Simulation summary

With r2SCAN+U, we obtain for La2Mn3Sb3O14 (C2/m, No. 12) a formation energy from the elements of -2.31 eV per atom. With r2SCAN+rVV10, we obtain for K3CaCe2S6 (C2/m) a formation energy from the elements of -2.07 eV per atom. Calculations on TlSrYCl6 (P-31c, No. 163) with r2SCAN+rVV10 yield a formation energy from the elements of -2.41 eV per atom. Calculations on Ba5Sb2O2 (C2/m, No. 12) with r2SCAN+rVV10 yield a formation energy from the elements of -1.94 eV per atom. Calculations on SrCrZr2N4 (Cmcm, No. 63) with r2SCAN yield a formation energy from the elements of -1.44 eV per atom. Calculations on Li3Hg2SbO6 (C2/m) with r2SCAN yield a formation energy from the elements of -1.37 eV per atom. With r2SCAN, we obtain for ZrTa3N6 (P2_1/m, No. 11) a formation energy from the elements of -1.38 eV per atom. Calculations on TlUTiTe5 (Pmma, No. 51) with r2SCAN+rVV10 yield a formation energy from the elements of -0.74 eV per atom. With r2SCAN+rVV10, we obtain for Ba2GeS4 (P2_1/m, No. 11) a formation energy from the elements of -1.74 eV per atom. Calculations on manganese diselenide (Cmce, No. 64) with r2SCAN+rVV10 yield a formation energy from the elements of -0.68 eV per atom. As measured, MnSe2 (Pa-3) has a formation enthalpy of -180.5 kJ/mol, or -0.62359 eV/atom (298 K). With r2SCAN, we obtain for BaCu2Zn2As3 (Cmcm, No. 63) a formation energy from the elements of -0.51 eV per atom. With r2SCAN, we obtain for YbPdSn2 (Cmcm, No. 63) a formation energy from the elements of -0.70 eV per atom. With r2SCAN, we obtain for SrGaAtO6 (P-31c) a formation energy from the elements of -1.45 eV per atom. Calculations on Ti2RhAu (I4/mmm, No. 139) with r2SCAN yield a formation energy from the elements of -0.58 eV per atom. Calculations on CaSn2 (Cmmm, No. 65) with r2SCAN yield a formation energy from the elements of -0.45 eV per atom. Calculations on La3RhPd2In2Sn (Amm2) with r2SCAN yield a formation energy from the elements of -0.90 eV per atom. With r2SCAN+rVV10, we obtain for Rb3PrNd2Te6 (C2/m, No. 12) a formation energy from the elements of -1.67 eV per atom. Calculations on CaZr(SO4)3 (R3c, No. 161) with r2SCAN yield a formation energy from the elements of -2.17 eV per atom. With r2SCAN+rVV10, we obtain for NaAg2PuCl6 (R-3, No. 148) a formation energy from the elements of -1.66 eV per atom. Calculations on La7Pt2Ge2 (Imm2, No. 44) with r2SCAN yield a formation energy from the elements of -0.85 eV per atom. With r2SCAN, we obtain for Ti2TaB (Cmcm, No. 63) a formation energy from the elements of -0.37 eV per atom. Calculations on FePd6Te (P4/mmm, No. 123) with r2SCAN yield a formation energy from the elements of -0.16 eV per atom. With r2SCAN+rVV10, we obtain for scheelite-type NH4ReO4 a formation energy from the elements of -1.19 eV per atom. Experimentally, NH4ReO4 (I41/a) has a formation enthalpy of -945.6 kJ/mol (298 K). Calculations on Sb(SeH)Se (Pnma, No. 62) with r2SCAN+rVV10 yield a formation energy from the elements of -0.20 eV per atom.